trigonal Mo₄S₅Se₃ (P3m1) by HSE06@PBE => calculated smallest direct gap 1.676 eV
cubic iron monosilicide (Fm3̄m) by r2SCAN (remark: not the ground state) => net moment 1.0 μB/atom; vs lab value: FeSi (phase not stated): saturation moment per atom = 0.1 μB (5 K, disordered alloy, per Fe atom, magnetisation measurements)
orthorhombic CdZn₇O₈ (Amm2) by PBEsol => density 5.928 g/cm³, mean distance to the nearest neighbour 1.979 Å, lattice constant a 3.249 Å, lattice constant b 13.05 Å, lattice constant c 9.227 Å, mean distance from the Cd site to its 4 nearest neighbours 2.166 Å
tetragonal WCu (P4/nmm) by PET-OMat-S (machine-learned potential) => volume 14 Å³/atom